Simulation summary

GGA-PBEsol run on Al3GaN4 (Pm-3m), (001) biaxial strain, ε = +2.25% finished: ε(0) = 30.7
GFN1-xTB (tight binding) run on Nb (Fm-3m) finished: structural energy difference ΔE relative to the bcc phase = 157.0 meV atom⁻¹
r²SCAN+rVV10 run on La2RuAlO6 (P4/mmm), at p = 3 GPa (remark: doubtful) finished: highest spin magnetic moment among all atomic sites = 0.751 Bohr magnetons
GGA-PBEsol run on FeRu (P4/mmm), [100] axis strained uniaxially by +1% (remark: doubtful) finished: wavenumber of the lowest-lying optical phonon at the Brillouin zone centre (negative if imaginary) = 158.9 cm⁻¹
GGA-PBEsol run on AlInO3 (R3c) finished: computed direct band gap = 2.395 eV
GGA-PBE run on Ti2Nb3N5 (P-6m2) (remark: doubtful: it includes the strain energy of another functional's geometry) finished: E_form = -1.47 eV atom⁻¹
PBE+U run on LiVSi2O6 (C2/c) finished: highest spin magnetic moment among all atomic sites = 1.890 Bohr magnetons
GGA-PBE run on TbCo3As (P4/nmm) finished: E_form = -0.35 eV atom⁻¹